Calculated properties

[LDA] orthorhombic C4 Nb1 V3 [Cmmm], fixed Ta3NbC4 cell: density of states within about 0.2 eV of the Fermi level = 0.646 states/eV per atom